At the the study of doping limits (r2SCAN, against HSE06's band edges) level, AgCd2AlSe4 (space group I-42m, #121) shows a n-type doping limit below the conduction-band bottom of 0.22 eV, a p-type doping limit above the valence-band top of 0.55 eV and a lower doping limit of 0.22 eV.
At the r2SCAN+rVV10 level, Mg2Al2Po5 (space group P-3m1, #164) shows a density of 6.50 g/cm³, an energy above competing phases of 42 meV/atom and a cohesive energy of 3.04 eV/atom.
According to an optimally tuned hybrid (PBE-based), AlGeTe (space group R-3m) has a tuned share of exact exchange at short range of 25.3 % and a spread of the Wannier function that it's tuned on of 2.27 Å².
At the HSE06+D3 level, SbOBr (space group P4/nmm) shows a formation energy of -1.01 eV per atom.
At the r²SCAN level, Hf5Zr3N2 (space group C2/m) shows a bulk modulus of 137 GPa.
According to r2SCAN+U+rVV10, KCo(C2H8N2)(CO3)2·H2O (space group P2/c, #13) has a density of 2.06 g/cm³ and an energy above competing phases of 80 meV/atom.
At the r2SCAN+rVV10 level, Zr3Ge (space group P4_2/n, #86) shows a formation energy of -0.61 eV per atom.
According to HSE06, Bi7NbSb24S48 (space group Cm) has a computed band gap of 0.00 eV.
At the HSE06 level, Zn2GeSiP4 (space group I-4, #82) shows a computed least direct gap of 2.08 eV and a computed band gap with spin-orbit coupling of 1.87 eV.
At the r2SCAN+rVV10 level, tetragonal barium peroxide shows a density of 5.73 g/cm³, an energy above competing phases of -208 meV/atom and a cohesive energy of 4.78 eV/atom. Measurements on BaO2 (I4/mmm) find a density of 5.43 g/cm³ (tetragonal).
At the HSE06 level, Cu2Al2Te3Se (space group C2, #5) shows a computed least direct gap of 2.03 eV and a computed band gap with spin-orbit coupling of 1.87 eV.
At the r2SCAN, against HSE06's band edges level, interstitial H in orthorhombic GeS2 (space group Fdd2) (remark: relaxed again to a c axis 8% longer than its try's) shows a defect's donor level, below the conduction-band bottom of 1.26 eV, a defect's deepest level, from the nearer band edge of 1.26 eV, a defect's acceptor level, above the valence-band top of 2.31 eV and a formation energy of interstitial H⁺ at the valence-band top of -0.55 eV.
According to the study of doping limits (r2SCAN+rVV10, against HSE06's band edges), orthorhombic BiSbSe3 (space group Pnma) has a n-type doping limit below the conduction-band bottom of 0.07 eV and a p-type doping limit above the valence-band top of 0.21 eV.
According to r²SCAN, Mn2FeAl (space group Imm2, #44) has a formation energy of -0.16 eV per atom.
According to HSE06, Cu2SnSeS2 (space group Cc, #9) has a computed least direct gap of 0.56 eV and a computed band gap with spin-orbit coupling of 0.56 eV.
According to r²SCAN, Nb5W3 (space group P4/mmm, #123) has a formation energy of -0.03 eV per atom.
At the r2SCAN+rVV10 level, LiGaGe-type lithium zinc antimonide shows a volume of 20.0 Å³ per atom.
At the r2SCAN+U level, FeF3 (space group Fd-3m) shows a largest atomic moment of 4.10 μB, a magnetisation of 0.00 T and a lead of parallel spins over the best other order of -84 meV per magnetic atom. Experimentally, FeF3 (Fd-3m) has an ordered moment of 3.32 μB (pyrochlore, for Fe, neutron diffraction). Experimentally, FeF3 (R-3c) has a saturation magnetisation of 0.004 T (300 K, weak net moment of antiferromagnet).
At the an optimally tuned hybrid (PBE-based, with a spin-orbit correction) level, Ba2Ag2Se3 (space group C2/m, #12) shows a computed excess of the least direct gap over the band gap, by the optimally tuned hybrid of 0.00 eV.
At the r²SCAN level, PbSn3 (space group P-4m2, #115) shows a formation energy of 0.07 eV per atom.
According to RPBE, the (110) surface plane of alpha-molybdenum disilicide (slab: large) has an adsorption energy of F by RPBE of -0.76 eV.
At the r²SCAN level, interstitial H (H_i) in BaPdSi (space group P2_13, #198) shows a binding energy of one added H atom of 0.11 eV, a volume that one added H atom takes up of 3.1 Å³ and a change of the cell's net moment with one H atom added of 0.00 μB.
At the r²SCAN level, ScZn2Ge2 (space group P-3m1, #164) shows a volume of 18.6 Å³ per atom.
According to r²SCAN, Co3Ir (space group Pm-3m, #221) has a volume of 12.1 Å³ per atom.
According to an optimally tuned hybrid (PBE-based, with a spin-orbit correction), Ti3Sn2O10 (space group Cmm2, #35) has a computed excess of the least direct gap over the band gap, by the optimally tuned hybrid of 0.00 eV.
According to r²SCAN, Hf9W4B (space group P6_3/mmc, #194) has a formation energy of -0.18 eV per atom.
At the r²SCAN level, the (0001) surface plane of DySiO (space group R-3m, #166) shows a surface energy of 1.03 J/m².
At the r²SCAN level, wolframite-type NaScW2O8 (spin polarization neglected) shows a bulk modulus of 126 GPa.
At the r²SCAN level, ZrTa11Si24 (space group C2) shows a volume of 14.6 Å³ per atom.
At the r²SCAN level, Ac4Ir6O19 (space group I23, #197) shows a bulk modulus of 145 GPa.
At the r²SCAN level, GaZr6N3 (space group P2_1/m, #11) shows a bulk modulus of 155 GPa.
According to r²SCAN, Y8Al7VO24 (space group P-1, #2) has a shear modulus of 112 GPa and a Young's modulus of 286 GPa.